Computed values

Calculations on ScCuSi (Pnma) with r2SCAN yield a reflectance at 450 nm of 45 %, a reflectance at 550 nm of 50 %, a reflectance at 633 nm of 51 % and a reflectance at 650 nm of 52 %. Calculations on Y₅PtSe₄ (I4/mmm) with r2SCAN yield a reflectance at 450 nm of 18 %, a reflectance at 550 nm of 29 %, a reflectance at 633 nm of 38 % and a reflectance at 650 nm of 42 %. With r2SCAN, we obtain for RhPdGa2 (P4/mmm) a reflectance at 450 nm of 43 %, a reflectance at 550 nm of 46 %, a reflectance at 633 nm of 52 % and a reflectance at 650 nm of 53 %. Calculations on Hf₅Sn₃S (P6₃/mcm) with r2SCAN yield a reflectance at 450 nm of 46 %, a reflectance at 550 nm of 48 %, a reflectance at 633 nm of 50 % and a reflectance at 650 nm of 49 %. Calculations on IrPdSb (P2₁/m) with r2SCAN yield a reflectance at 450 nm of 54 %, a reflectance at 550 nm of 57 %, a reflectance at 633 nm of 55 % and a reflectance at 650 nm of 56 %. With r2SCAN, we obtain for Ca2Ir4Ga3Al (P-4m2) a reflectance at 450 nm of 58 %, a reflectance at 550 nm of 57 %, a reflectance at 633 nm of 57 % and a reflectance at 650 nm of 57 %. Calculations on La2IrPd3Sn4 (P-4m2) with r2SCAN yield a reflectance at 450 nm of 36 %, a reflectance at 550 nm of 52 %, a reflectance at 633 nm of 52 % and a reflectance at 650 nm of 54 %. Calculations on Y3PtAu2 (P4/mmm) with r2SCAN yield a reflectance at 450 nm of 30 %, a reflectance at 550 nm of 34 %, a reflectance at 633 nm of 56 % and a reflectance at 650 nm of 61 %. Calculations on Mg₂Pt (I4/mcm) with r2SCAN yield a reflectance at 450 nm of 55 %, a reflectance at 550 nm of 69 %, a reflectance at 633 nm of 69 % and a reflectance at 650 nm of 68 %. Calculations on Ca₂Au₇Ge (P4̄m2) with r2SCAN yield a reflectance at 450 nm of 43 %, a reflectance at 550 nm of 53 %, a reflectance at 633 nm of 66 % and a reflectance at 650 nm of 67 %. Calculations on LaNiNb₂N₄ (Cmcm) with r2SCAN yield a reflectance at 450 nm of 45 %, a reflectance at 550 nm of 47 %, a reflectance at 633 nm of 47 % and a reflectance at 650 nm of 46 %. Calculations on Zr₄AlC₂P (P6̄m2) with r2SCAN yield a reflectance at 450 nm of 44 %, a reflectance at 550 nm of 44 %, a reflectance at 633 nm of 46 % and a reflectance at 650 nm of 47 %. With r2SCAN, we obtain for Y₂Au₄InAl₃ (P4̄m2) a reflectance at 450 nm of 46 %, a reflectance at 550 nm of 43 %, a reflectance at 633 nm of 56 % and a reflectance at 650 nm of 59 %. With r2SCAN, we obtain for Zr₃TiO (Pm3̄m) a reflectance at 450 nm of 60 %, a reflectance at 550 nm of 62 %, a reflectance at 633 nm of 60 % and a reflectance at 650 nm of 60 %. Calculations on VB3 (R-3m) with r2SCAN yield a reflectance at 450 nm of 47 %, a reflectance at 550 nm of 45 %, a reflectance at 633 nm of 52 % and a reflectance at 650 nm of 53 %. With r2SCAN, we obtain for YIr₂Al₉ (I4₁/amd) a reflectance at 450 nm of 56 %, a reflectance at 550 nm of 60 %, a reflectance at 633 nm of 59 % and a reflectance at 650 nm of 58 %.